First-principles data

Mn incorporated on the Ag sublattice in AgRhBa2N (space group P4/mmm, tetragonal) (1 of 6 replaced) was studied in DFT-LDA, where its density of states N(E) averaged over approximately E_F ± 0.4 eV equals 0.530 states/eV per atom, its DOS spin polarization near E_F equals -21.47 %, its total spin moment per cell equals 4.227 μ_B and its largest atomic spin magnetic moment equals 4.178 μ_B. Sc2MnRh5B2 (space group P4/mbm) was studied in r2SCAN+rVV10 (remark: not the ground state), where its density of states N(E) averaged over approximately E_F ± 0.4 eV equals 0.358 states/eV per atom, its DOS spin polarization near E_F equals 27.49 % and its largest atomic spin magnetic moment equals 3.937 μ_B. Al6Ni5Pt (space group Pmmm, orthorhombic) was studied in GGA-PBEsol, where its density of states N(E) averaged over approximately E_F ± 0.4 eV equals 0.426 states/eV per atom. Within r2SCAN meta-GGA, a neutral Ir-on-Pt antisite (next to 8 Al and 4 Ir) in Al3Pt2Ir (space group I4/mmm, tetragonal) (24 atoms per supercell) is found to have a density of states N(E) averaged over approximately E_F ± 0.4 eV of 0.204 states/eV per atom. A neutral Co vacancy in HfCoAl2 (space group P4/mmm) (32-atom cell) was studied in GGA-PBEsol, where its density of states N(E) averaged over approximately E_F ± 0.4 eV equals 0.626 states/eV per atom, its DOS spin polarization near E_F equals -1.32 % and its largest atomic spin magnetic moment equals 0.436 μ_B. A neutral Ag vacancy defect in Cu5AgP (space group P4/mmm, tetragonal) (28 atoms per supercell) was studied in GGA-PBEsol, where its density of states N(E) averaged over approximately E_F ± 0.4 eV equals 0.362 states/eV per atom. Ir incorporated on the Cu sublattice in eta-carbide-type Cu2Ti4O (1 of 8 replaced) was studied in r2SCAN meta-GGA, where its density of states N(E) averaged over approximately E_F ± 0.4 eV equals 0.692 states/eV per atom, its DOS spin polarization near E_F equals -10.49 %, its total spin moment per cell equals 6.34 μ_B and its largest atomic spin magnetic moment equals 0.470 μ_B. In incorporated on the Al sublattice in AlAgYLa (space group P4mm, tetragonal) (1 of 8 replaced) was studied in r2SCAN meta-GGA, where its density of states N(E) averaged over approximately E_F ± 0.4 eV equals 0.670 states/eV per atom. Within HSE06 hybrid DFT, a neutral Hf vacancy (site 3 of 3) in Hf6NbC7 (space group R-3m) (42-atom cell) is found to have a density of states N(E) averaged over approximately E_F ± 0.4 eV of 0.268 states/eV per atom. Within r2SCAN meta-GGA, a neutral Al vacancy defect (next to 6 Al and 6 Ga) in ordered Ga0.4Al0.6 (space group R-3m, rhombohedral) (65 atoms per supercell) is found to have a density of states N(E) averaged over approximately E_F ± 0.4 eV of 0.357 states/eV per atom. Zr substituting for Hf (site 2 of 3) in Hf3TaAl2C2 (space group P3m1) (1 in 12) was studied in r2SCAN+SOC, where its density of states N(E) averaged over approximately E_F ± 0.4 eV equals 0.308 states/eV per atom. Ni2Rh3Hf3B (space group P-62m, hexagonal) was studied in BEEF-vdW, where its density of states N(E) averaged over approximately E_F ± 0.4 eV equals 0.459 states/eV per atom. Within optB88-vdW, Lu substituting for Zr in L12 ZrAl3 (space group Pm-3m) (1 in 8) is found to have a density of states N(E) averaged over approximately E_F ± 0.4 eV of 0.413 states/eV per atom. Al3CuRh4 (space group Pmmm, orthorhombic) was studied in HISS, where its density of states N(E) averaged over approximately E_F ± 0.4 eV equals 0.247 states/eV per atom. A neutral Sn vacancy defect in SnGa2Sr5 (space group Fmmm, orthorhombic) (32 atoms per supercell) was studied in r2SCAN meta-GGA, where its density of states N(E) averaged over approximately E_F ± 0.4 eV equals 0.819 states/eV per atom. Zr5Sc3N8 (space group R-3m, rhombohedral) was studied in GGA-PBEsol, where its density of states N(E) averaged over approximately E_F ± 0.4 eV equals 0.268 states/eV per atom. Within r2SCAN meta-GGA, Au substituting for Pd (next to 8 Pd and 4 Ti) in ScTiPd6 (space group P4/mmm) (1 in 24) (remark: doubtful) is found to have a density of states N(E) averaged over approximately E_F ± 0.4 eV of 0.421 states/eV per atom. Ni3Pd5 (space group P4/mmm, tetragonal) was studied in DFT-LDA, where its density of states N(E) averaged over approximately E_F ± 0.4 eV equals 1.574 states/eV per atom, its DOS spin polarization near E_F equals -44.58 % and its largest atomic spin magnetic moment equals 0.824 μ_B. Au incorporated on the Pd sublattice (site 3 of 4) in Zn2Pd9W (space group P4/mmm, tetragonal) (11.1% Au doping) was studied in r2SCAN+SOC, where its density of states N(E) averaged over approximately E_F ± 0.4 eV equals 0.470 states/eV per atom. Fe incorporated on the Ni sublattice (next to 6 Al, 2 Cu and 6 Ni) in Al5CuNi6 (space group Immm, orthorhombic) (8.33% Fe doping) was studied in HISS, where its density of states N(E) averaged over approximately E_F ± 0.4 eV equals 0.238 states/eV per atom, its DOS spin polarization near E_F equals -4.61 %, its total spin moment per cell equals 5.132 μ_B and its largest atomic spin magnetic moment equals 2.618 μ_B. Bi5GaBa2 (space group I4mm, tetragonal) was studied in optB88-vdW, where its density of states N(E) averaged over approximately E_F ± 0.4 eV equals 0.529 states/eV per atom. Pt2RuNb (space group P4/mmm, tetragonal) was studied in HSE06 hybrid DFT, where its density of states N(E) averaged over approximately E_F ± 0.4 eV equals 0.455 states/eV per atom. Fe incorporated on the Ge sublattice in beta-molybdenum digermanide (space group I4/mmm, tetragonal) (1 of 18 replaced) was studied in GGA-PBEsol, where its density of states N(E) averaged over approximately E_F ± 0.4 eV equals 0.375 states/eV per atom, its DOS spin polarization near E_F equals -9.71 %, its total spin moment per cell equals 4.103 μ_B and its largest atomic spin magnetic moment equals 2.919 μ_B. Within BEEF-vdW, Hg substituting for Ga in Y2ScGa2 (space group P4/mbm) (1 in 12) is found to have a density of states N(E) averaged over approximately E_F ± 0.4 eV of 1.084 states/eV per atom.